DFT results

Mg2SnSiP4 [C2, no. 5]
functional: DFT (PBE)
mean distance from the P site to its first shell of neighbours: 2.357 Å